| crystal | space group | theory | calculated band gap [eV] |
|---|---|---|---|
| cubic ZrCu2Ge | Fm-3m, no. 225 | DFT-r2SCAN | 0.0 |